{"formula": "YbGa2", "sg": "P6/mmm", "xc": "r2SCAN", "interband ε2 (3 eV)": 9.0, "interband ε2 (5 eV)": 7.2}
{"formula": "CsKWS4", "sg": "P21/m", "xc": "r2SCAN+rVV10", "mean Bader basin volume (Cs) [Å³]": 36.9, "mean Bader basin volume (K) [Å³]": 21.2, "mean Bader basin volume (W) [Å³]": 15.1, "mean Bader basin volume (S) [Å³]": 34.7}
{"formula": "C₁₄H₁₃ClO₄", "sg": "P-1", "xc": "r2SCAN+rVV10", "distance to the next valence band [eV]": 0.10}
{"formula": "RbVS₂O₈", "sg": "R-3", "xc": "r2SCAN+U", "site moments (V) [μB]": 1.58}
{"formula": "Cs₂AmAs₂O₈", "sg": "I4₁/amd", "xc": "r2SCAN", "mean Bader basin volume (Cs) [Å³]": 34.6, "mean Bader basin volume (Am) [Å³]": 15.6, "mean Bader basin volume (As) [Å³]": 8.1, "mean Bader basin volume (O) [Å³]": 16.3}
{"formula": "HgRbI₆", "sg": "C2/m", "xc": "r2SCAN+rVV10", "nearest neighbours (Hg–I) [Å]": 2.63, "nearest neighbours (I–I) [Å]": 3.02, "nearest neighbours (Rb–I) [Å]": 3.64}
{"formula": "SnInMg₂Sr", "sg": "I4mm", "xc": "r2SCAN", "reflectance (450 nm) [%]": 45, "reflectance (550 nm) [%]": 53, "reflectance (633 nm) [%]": 58, "reflectance (650 nm) [%]": 57}
{"formula": "Nb4OTe9I4", "sg": "C2/c", "xc": "HSE06", "theoretical least direct gap [eV]": 1.00, "theoretical band gap with spin-orbit coupling [eV]": 0.93, "theoretical least direct gap with spin-orbit coupling [eV]": 1.00}